## (2×2)-O_hcp/Ru(0001) at θ_O = 0.25, surface Ru atom (bonded to 9 Ru, and to C of the adsorbate; 1.2 Å below the adsorbate-free surface's top heavy atom) beside reacted ZnMe2 (split into CH3Zn (on Ru) and CH3 (on Ru)), surface concentration Γ = 0.99 nm⁻²
PBEsol ΔSCF on r²SCAN+rVV10 geometries results
remark: its lab check passed, but had no case like this; other products may be lower
BE(Ru 3d5/2) relative to the Fermi edge with single-line experimental calibration: 279.64 eV
binding energy offset of the ruthenium 3d5/2 photoemission peak from the substrate's own peak: -0.35 eV